Formula	Symmetry	Case	Method	Remark	Top optical phonon [cm⁻¹]
CrCoGe	No. 194	-	GGA-PBEsol	without LO-TO splitting	300
Co2FeSi	No. 225	-2.4% [001] uniaxial strain	MACE-MPA-0 (machine-learned potential)	without LO-TO splitting	297
Cd2Hg2ZnS5	No. 119	(001) biaxial strain, ε = -0.5%	Stillinger-Weber (force field)	without LO-TO splitting	432
SrCrF6	No. 149	in the SrMoF6 lattice	PET-OMat-S (machine-learned potential)	without LO-TO splitting	560
K2PbSnCl6	No. 146	-	r²SCAN	without LO-TO splitting	241
MoPd4	No. 87	(001) biaxial strain, ε = +2%	MEAM (force field)	without LO-TO splitting	214
L10 TaIr	-	-	PET-MAD-S 1.6 (machine-learned potential)	without LO-TO splitting	142
La2SeF2Cl2	No. 166	-2.4% [1-100] uniaxial strain	r2SCAN+D3(BJ)	without LO-TO splitting	344
V3Ir5	No. 38	-	PET-OMat-S (machine-learned potential)	without LO-TO splitting	265
RbCa2Cl5	Immm	+2.4% shear strain between [010] and [100]	GGA-PBEsol	without LO-TO splitting	253
AgCuTlInTe4	No. 82	-	r²SCAN	without LO-TO splitting	172
ZrOHI	R-3m	at 4 GPa	rVV10	without LO-TO splitting	1254
TiAgCu	No. 107	-	BEEF-vdW	without LO-TO splitting	233
ZrPt2Cu	I4/mmm	-	EAM (force field)	doubtful: it relaxed to a cell whose proportions differ from the given one's by over 8%; without LO-TO splitting	224
Al4NP2Sb	No. 156	-	PET-OMat-S (machine-learned potential)	without LO-TO splitting	684
SrRuO3	I4/mcm	+2% uniaxial strain along [001], other dimensions held	MACE-MPA-0 (machine-learned potential)	without LO-TO splitting	565
CsHSe	No. 107	-	vdW-DF2	without LO-TO splitting	2270
Ni2AgGe	No. 123	-	HSE	doubtful: it relaxed to a cell whose proportions differ from the given one's by over 8%; without LO-TO splitting	271
Li2TlAsO4	No. 121	-	r²SCAN	without LO-TO splitting	783
ordered Hf0.5Ti0.5Al3	No. 123	-	GGA-PBEsol	without LO-TO splitting	338
Na3ClF2	No. 164	-	GGA-PBEsol	without LO-TO splitting	318
ScRu2GeP	No. 107	in the LaRu2GeP lattice	GGA-PBEsol	without LO-TO splitting	345
LiYTeSe	No. 160	-	r2SCAN+D3(BJ)	without LO-TO splitting	254
TaZr3C2N2	No. 65	-	PET-OMAD-S (machine-learned potential)	without LO-TO splitting	640